Computed values

## cubic Mg<sub>2</sub>Sn, neutral magnesium monovacancy (V<sub>Mg</sub>), supercell of 24 atoms, under magnesium-rich conditions
DFT-PBEsol results
formation energy: 1.30 eV

## SrZn<sub>2</sub>N<sub>2</sub> (P2/m), (110) surface, slab thickness = 7.6 Å
DFT-PBEsol results
average DOS within approximately ±0.2 eV of the Fermi level: 0.159 states/eV per atom

## tetragonal γ-LiAlO<sub>2</sub>, (001) surface, slab thickness = 11.0 Å
DFT-PBEsol results
mean nearest-neighbor separation: 1.769 Å
slab thickness between the outermost nuclei: 9.563 Å
closest atom–atom distance: 1.668 Å

## WPdGe (P-62m)
DFT (r2SCAN) results
remark: doubtful: it includes the strain energy of another functional's geometry
formation enthalpy: 0.15 eV/atom